Simulation summary

DFT-r2SCAN gives Pt3Cu2 [R-3m] a bulk modulus B0 of 226 GPa.
DFT-r2SCAN gives trigonal In3Al2BP6 [P3m1, no. 156] (pressure: 3 GPa) (remark: doubtful: the gap is so narrow that the bands may be crossed or inverted) a calculated direct band gap of 0.107 eV.
DFT-r2SCAN gives tetragonal MgScSi6 [P4/mmm, no. 123] a ΔEf of 0.14 eV per atom.
PET-OMAD-S (machine-learned potential) gives cubic HfPt7 [Fm-3m, no. 225] a bulk modulus B0 of 251 GPa.
DFT-PBEsol predicts that Au3PTe2S2 [Pc] (on the lattice of Ag3PTe2S2) (remark: doubtful) has a directionally averaged hole effective mass (harmonic mean) of 1.546 m₀.
DFT-r2SCAN gives orthorhombic Mn3STe2 [Imm2, no. 44] (using the Zn3STe2 cell parameters) an average nearest-neighbor distance of 2.450 Å and an avg. NN distance at the Mn site (4 neighbors) of 2.551 Å.
DFT-r2SCAN gives orthorhombic CdZnS2 [Amm2, no. 38] a median energy of optical transitions of 5.480 eV.
PET-OMat-S (machine-learned potential) gives triclinic ScAgSn2Se4 [P1, no. 1] a shear modulus (VRH average) of 16.44 GPa, a VRH Young's modulus of 44.14 GPa, a maximum zone-centre phonon frequency ω_max of the modelled cell of 217.2 cm-1, an energy relative to the P2/m ordering of -23.69 meV per atom, a ν (Hill average) of 0.343 and a speed of sound (longitudinal, polycrystalline) of 3.441 km s⁻¹.